Simulation summary

According to PBEsol, the (101) surface of BaAlGeF [P4/nmm] (7.7 Å film) has a surface energy γ of 0.71 J/m². At the LDA level, Ni substituting for Cu (site 3 of 3) in Mg3IrCu2 [P-3m1] (1 in 12) (remark: doubtful: it includes the strain energy of another functional's geometry) shows a substitution energy E$_{sub}$ of -0.06 eV. According to r2SCAN, selenium replacing sulfur (Se$_{\mathrm{S}}$) (3-fold site) in a sheet of scandium sulfide (Sc$_{2}$S$_{3}$) (1-in-21 replacement) has a cell parameter a of 3.740 angstrom, a thickness d from the bottommost to the topmost atom of 6.022 angstrom, a mean dopant–neighbour distance over the 3 closest atoms of 2.596 angstrom and a relative change in area per atom of 0.291 %. At the BEEF-vdW level, titanium copper antimonide (TiCuSb) [I4/mmm] shows a density of states within about 0.4 eV of the Fermi energy of 0.667 states/eV per atom. At the LDA level, Ba$_{2}$Sr$_{2}$CuAgSb$_{2}$ [P$\bar{4}$m2] (remark: doubtful: it includes the strain energy of another functional's geometry) shows a mixing energy relative to BaSrAgSb and BaSrCuSb in the F$\bar{4}$3m structure of 0.507 meV per atom. According to PBEsol+DMFT, a slab cut parallel to the (001) plane of scandium titanium silicide (ScTiSi) (thickness: approx. 7 Å, indexing: ordered cell, substitution: Y for outermost Sc) has a long-time d-shell moment in the paramagnet (maximum over sites) of 0.324 μB, a largest instantaneous d-electron local moment of 1.653 μB and a m*/m$_{band}$ of 1.327. At the MACE-MPA-0 (machine-learned potential) level, the Ni-Cu-Al compound Ni$_{2}$CuAl$_{4}$ [R$\bar{3}$m] shows a bulk modulus B of 134 GPa. According to r2SCAN, the (100) surface of Cd2Zn3Se5 [I-4m2] (6.1 Å film) has a calculated min. direct gap of 1.985 eV. According to HSE06, Y$_{2}$SSe$_{2}$ [Immm] has a calculated min. direct gap of 2.405 eV. At the r2SCAN level, tungsten iron silicide (WFe$_{3}$Si$_{2}$) [P4/mmm] shows a volume of 11.1 A^3/atom. According to r2SCAN, scheelite-type EuVO$_{4}$ (001) (11.3 Å thick film) has a net magnetic moment μ of 1.00 μB/atom. At the r2SCAN+SOC level, Hf2Nb4CN5 [P3m1] shows a density of states within about 0.4 eV of the Fermi energy of 0.298 states/eV per atom. At the PBEsol+D3 level, silicon replacing arsenic (Si$_{\mathrm{As}}$) (site 4 of 4) in ordered Ga$_{0.875}$Al$_{0.125}$P$_{0.5}$As$_{0.5}$ [P3m1] (1-in-12 replacement) shows a calculated maximum gap around the Fermi energy of 0.613 eV and a calculated electronic gap between occupied and empty levels of 0.000 eV. According to r2SCAN, silicon replacing aluminum (Si$_{\mathrm{Al}}$) in aluminum telluride (Al$_{2}$Te$_{3}$) [I4$_{1}$md] (1-in-12 replacement) has a cell parameter a of 7.777 angstrom, a length of lattice vector c of 11.83 angstrom, a mean dopant–neighbour distance over the 4 closest atoms of 2.664 angstrom and a volume change per atom of -0.429 %. At the SevenNet-0 (machine-learned potential) level, the Mg-Y-Lu-Ni compound MgYLuNi$_{9}$ [R3m] shows an elastic modulus C$_{44}$ of 47.82 GPa, a highest Gamma-point phonon wavenumber of the calculated cell of 313.3 cm^-1, a mixing energy relative to MgY$_{2}$Ni$_{9}$ and MgLu$_{2}$Ni$_{9}$ in the R3m structure of -5.512 meV per atom, a VRH Poisson's ratio of 0.336, a longitudinal sound velocity v$_{l}$ (polycrystalline) of 5.032 km/s and a polycrystalline shear wave velocity of 2.503 km/s. At the HSE06 level, vanadium replacing silicon in davemaoite (CaSiO$_{3}$) [Pm$\bar{3}$m] (1-in-8 replacement) (remark: doubtful: it includes the strain energy of another functional's geometry) shows a substitution energy E$_{sub}$ of 0.31 eV. According to r2SCAN, a neutral Sb-on-In antisite (site 2 of 3) in In5AlSb6 [P-4m2] (24-atom cell) has an average outward breathing displacement of the defect's nearest neighbours of 0.133 angstrom and a maximum atomic displacement in the host lattice of 0.142 angstrom. According to PBEsol+DMFT, a neutral Hf vacancy (15-fold site) in Hf5MnSb2 [C2/c] (32-atom cell) has a long-time d-shell moment in the paramagnet (maximum over sites) of 0.636 μB and a largest instantaneous d-electron local moment of 2.087 μB. At the HSE06 level, Ba$_{3}$SrTaNbO$_{9}$ [P3m1] shows a calculated band-gap energy of 4.49 eV. According to r2SCAN, a neutral silver vacancy defect (Vac$_{\mathrm{Ag}}$) (11-fold site) in La-Au-Ag compound La$_{4}$Au$_{2}$Ag$_{3}$ [P$\bar{3}$m1] (36-atom supercell, referenced to the pure elements) (remark: doubtful: it includes the strain energy of another functional's geometry) has a formation energy E$_{f}$ of 0.51 eV. According to r2SCAN+D3(BJ), tin replacing magnesium (Sn$_{\mathrm{Mg}}$) in magnesium rhodium antimonide (MgRhSb) [F$\bar{4}$3m] (1-in-8 replacement) has a substitution energy E$_{sub}$ of 0.32 eV. At the r2SCAN level, K2ZrCl4Br2 [I4/m] (remark: doubtful) shows an electron band mass of 2.25 m_e. At the HISS level, CoRh3Te4Br4 [R3m] shows a calculated band-gap energy of 1.75 eV. According to PBEsol, cobalt indium oxide (Co$_{3}$In$_{2}$O$_{8}$) [C2/m] has a calculated band-gap energy of 0.00 eV. At the rev-vdW-DF2 level, a slab cut parallel to the (110) plane of Ti-W-Ru compound Ti$_{3}$WRu$_{2}$ (thickness of about 9 Å, with substitution of the outermost Ru by Pt) shows a workfunction of 4.73 eV. According to r2SCAN, PdNiAuIn2 [P3m1] has a density of states within about 0.4 eV of the Fermi energy of 0.457 states/eV per atom. At the PBEsol level, the Mg-V-Co compound MgVCo$_{2}$ [P4/mmm] shows a density of states within about 0.2 eV of the Fermi energy of 0.805 states/eV per atom, an average v$_{F}$ of 2.042 10⁵ m/s, a spin polarisation near the Fermi level of 24.71 %, a G$_{VRH}$ of 71.19 GPa, an isotropic Young's modulus in the Voigt–Reuss–Hill (VRH) scheme of 182.9 GPa and an elastic modulus C$_{11}$ of 247.6 GPa. According to HSE06, Sc$_{3}$GeTe$_{2}$ (001) [Fddd] (6.0 Å thick film) has a density of states within about 0.2 eV of the Fermi energy of 0.390 states/eV per atom. At the HSE06 level, a (11$\bar{2}$0) slab of Sc-Pt-Ag-Zn compound Sc$_{4}$Pt$_{2}$AgZn [R$\bar{3}$m] (7.0 Å thick film) shows a calculated band-gap energy of 0.00 eV. According to SevenNet-l3i5 (machine-learned potential), the Mn-Fe-Ni compound MnFe$_{5}$Ni$_{4}$ [P4mm] (remark: without LO-TO splitting) has a highest-frequency Γ mode without LO–TO splitting of 326 cm^-1. At the r2SCAN0 level, Se substituting for Te (site 1 of 7) in Bi3Sb3S2Te7 [P1] (1 in 14) shows a calculated maximum gap around the Fermi energy of 1.379 eV and a calculated electronic gap between occupied and empty levels of 1.379 eV. According to HSE06, a (010) slab of magnesium zinc oxide (MgZn$_{2}$O$_{3}$) [Pmn2$_{1}$] (9.6 Å thick film) has a valence band maximum below the vacuum level of 6.08 eV.